{"compound": "BAlAsBi", "space_group": "P3m1", "method": "GGA-PBEsol", "crystallographic density Dx [g/cm³]": 6.630, "average nearest-neighbour interatomic distance [angstrom]": 2.278, "lattice constant a [angstrom]": 3.339, "cell length c [angstrom]": 8.345, "average distance from the Bi site to its 4 nearest neighbors [angstrom]": 3.088}